{"compound": "Sc4AgCu", "space_group": "P4/mmm", "system": "(110) surface, 9.1 Å film", "method": "GGA-PBEsol", "E_vac − EF [eV]": 3.28}
{"compound": "L12 TaCo₃", "space_group": "Pm-3m", "system": "(311) slab, 5.4-Å-thick slab", "method": "r2SCAN meta-GGA", "E_vac − EF [eV]": 4.27}